bond scission of adsorbed OSiO that gives SiO* and O* on ruthenium (0001) by harmonic transition-state theory on optB88-vdW//rev-vdW-DF2 (remark: the same calculation in rev-vdW-DF2 missed its lab check on barriers) -> log10 of the forward rate constant in s⁻¹ (200 °C) 5.9, log10 of the forward rate constant in s⁻¹ (300 °C) 7.2, log10 of the forward rate constant in s⁻¹ (400 °C) 8.2, log10 of the backward rate constant in s⁻¹ (300 °C, per site at unit coverages) 5.9
the reaction MoO(Cp)* → Mo(Cp)* + O* on Mo(111) by harmonic transition-state theory on RPBE//rev-vdW-DF2 -> log10 of the forward rate constant in s⁻¹ (200 °C) 8.9, log10 of the forward rate constant in s⁻¹ (300 °C) 9.8, log10 of the forward rate constant in s⁻¹ (400 °C) 10.3, log10 of the backward rate constant in s⁻¹ (300 °C, per site at unit coverages) 5.7